Crystal & Symmetry & System & Theory & Remark & Result \\
\hline
CoCu$_5$Pt & R3m & (0001) in-plane biaxial strain of -2.4% & GGA-PBEsol & - & N(E) within ~0.2 eV of E$_F$ 0.495 states/eV per atom; DOS spin polarization near E$_F$ -34.47 %; maximum spin magnetic moment on a single atom 1.567 μB; mean in-plane stress σ$_∥$ (positive = tensile) -11.51 GPa \\
Bi$_2$FeLa$_6$ & P-62m & lattice parameters set to Y$_6$FeBi$_2$ values & optB86b-vdW+U+SOC & - & N(E) within ~0.2 eV of E$_F$ 1.374 states/eV per atom \\
PtRh$_3$Y$_4$ & P4/mmm & (110) in-plane biaxial strain of +3% & LDA & - & N(E) within ~0.2 eV of E$_F$ 0.520 states/eV per atom \\
B$_3$Ru$_2$ & P6$_3$/mmc & (11-20) in-plane biaxial strain of +2% & WC & - & N(E) within ~0.2 eV of E$_F$ 0.224 states/eV per atom \\
AuCNi$_3$ & Pm-3m & - & HSE & - & N(E) within ~0.2 eV of E$_F$ 0.226 states/eV per atom; DOS spin polarization near E$_F$ 30.71 %; maximum spin magnetic moment on a single atom 0.325 μB \\
BaCdZnBi2 & Cmc21 & - & r²SCAN & - & N(E) within ~0.2 eV of E$_F$ 0.189 states/eV per atom \\
C$_2$Sn$_2$TiZr$_3$ & P3m1 & - & GGA-PBEsol & - & N(E) within ~0.2 eV of E$_F$ 0.418 states/eV per atom; Voigt–Reuss–Hill shear modulus 89.54 GPa; Young's modulus (Voigt–Reuss–Hill average) 221.3 GPa; C$_{11}$ 247.4 GPa; C$_{12}$ 61.32 GPa; C$_{13}$ 98.14 GPa \\
CdSn2As2 & R-3m & - & LDA & - & N(E) within ~0.2 eV of E$_F$ 0.295 states/eV per atom \\
Al5N3PAs & R3m & at 15 GPa & LDA & - & N(E) within ~0.2 eV of E$_F$ 0.161 states/eV per atom \\
Li$_4$N$_2$Ni & Immm & - & PBEsol+SOC & not the ground state & N(E) within ~0.2 eV of E$_F$ 0.202 states/eV per atom; maximum spin magnetic moment on a single atom 0.980 μB; maximum absolute site-resolved orbital moment m$_{orb}$ 0.013 μB \\
Se$_3$Si$_2$ & P-31m & lattice parameters set to Si$_2$Te$_3$ values & r2SCAN+rVV10 & - & N(E) within ~0.2 eV of E$_F$ 0.525 states/eV per atom \\
AlO$_4$W & Cmmm & under uniaxial strain of -0.75% in the [010] direction & GGA-PBEsol & - & N(E) within ~0.2 eV of E$_F$ 0.217 states/eV per atom; energy relative to the unstrained structure 0.655 meV/atom; stress along the uniaxial loading direction (positive for tension) -2.885 GPa \\
MgRu$_4$Ti$_3$ & R-3m & lattice parameters set to MgTi$_3$Fe$_4$ values & AM05 & - & N(E) within ~0.2 eV of E$_F$ 0.692 states/eV per atom \\
Nb$_2$Ta$_5$ & R-3m & - & optPBE-vdW & - & N(E) within ~0.2 eV of E$_F$ 1.400 states/eV per atom \\
Al$_5$Rh$_4$Ti & P4/mmm & - & WC & - & N(E) within ~0.2 eV of E$_F$ 0.347 states/eV per atom \\
ordered FeCl$_{0.5}$I$_{2.5}$ & Amm2 & - & optPBE-vdW & - & N(E) within ~0.2 eV of E$_F$ 0.802 states/eV per atom; DOS spin polarization near E$_F$ 46.83 %; maximum spin magnetic moment on a single atom 3.313 μB \\
Co$_2$Ta$_3$V & Fmm2 & under uniaxial strain of +1% in the [001] direction & r2SCAN+SOC & - & N(E) within ~0.2 eV of E$_F$ 0.892 states/eV per atom \\
HfS$_2$Se$_2$Ti & P-3m1 & (0001) in-plane biaxial strain of -1% & MN15-L & - & N(E) within ~0.2 eV of E$_F$ 0.182 states/eV per atom \\
InMgSbSn & P4mm & +1.5% [001] uniaxial strain, lateral dimensions fixed & r2SCAN-L & doubtful & N(E) within ~0.2 eV of E$_F$ 0.388 states/eV per atom; average v$_F$ 8.762 10⁵ m/s \\
Bi$_3$Se$_4$ & R-3m & - & mBEEF & - & N(E) within ~0.2 eV of E$_F$ 0.397 states/eV per atom \\
BaIrK$_2$O$_5$ & Immm & (001) in-plane biaxial strain of +1% & vdW-DF-cx & - & N(E) within ~0.2 eV of E$_F$ 0.806 states/eV per atom \\
Co$_2$Fe$_4$Pd & I4mm & - & GGA-PBEsol & - & N(E) within ~0.2 eV of E$_F$ 0.735 states/eV per atom; DOS spin polarization near E$_F$ -27.20 %; maximum spin magnetic moment on a single atom 2.767 μB \\
Co3CuAl4 & P2/m & +3.6% uniaxial strain along [001], other dimensions held & LAK & - & N(E) within ~0.2 eV of E$_F$ 0.478 states/eV per atom \\
Ag$_2$Ca$_2$GaSn$_3$ & Cm & external pressure of 0.5 GPa & PBEsol+D3(BJ) & - & N(E) within ~0.2 eV of E$_F$ 0.398 states/eV per atom \\
rutile O$_2$V & P4$_2$/mnm & [110]–[001] shear strain: +2.25% & GGA-PBEsol & - & N(E) within ~0.2 eV of E$_F$ 0.508 states/eV per atom; DOS spin polarization near E$_F$ 81.70 %; maximum spin magnetic moment on a single atom 0.862 μB; energy relative to the unstrained structure 2.057 meV/atom; τ 3.035 GPa \\
BiMn$_3$ & Cmcm & - & MS-PBEl & - & N(E) within ~0.2 eV of E$_F$ 0.470 states/eV per atom; DOS spin polarization near E$_F$ -9.70 %; maximum spin magnetic moment on a single atom 4.139 μB \\
AlPd$_2$Y$_3$ & P4/mmm & - & r2SCAN+rVV10 & - & N(E) within ~0.2 eV of E$_F$ 0.570 states/eV per atom \\
CuO$_4$Sn$_3$ & Amm2 & - & r2SCAN+rVV10 & - & N(E) within ~0.2 eV of E$_F$ 0.219 states/eV per atom \\
quaternary Heusler CrFeCoGe & F-43m & +1.6% biaxial strain in the (001) plane & r2SCAN+rVV10 & doubtful: the cells may be in different spin or electronic states, so their differences needn't come from the stated change & N(E) within ~0.2 eV of E$_F$ 0.483 states/eV per atom; mean in-plane stress σ$_∥$ (positive = tensile) 0.823 GPa \\
alpha-Hf & - & - & BEEF-vdW & - & N(E) within ~0.2 eV of E$_F$ 0.791 states/eV per atom; average v$_F$ 4.012 10⁵ m/s; total-energy difference E − E_R-3m -33.33 meV/atom \\
AgCaFeSi$_2$ & I-4m2 & - & OFR2 & not the ground state & N(E) within ~0.2 eV of E$_F$ 0.664 states/eV per atom; DOS spin polarization near E$_F$ -30.80 %; maximum spin magnetic moment on a single atom 2.135 μB \\
AsInSTe$_2$ & Imm2 & lattice parameters set to InSbSTe$_2$ values & HSE & doubtful & N(E) within ~0.2 eV of E$_F$ 0.351 states/eV per atom \\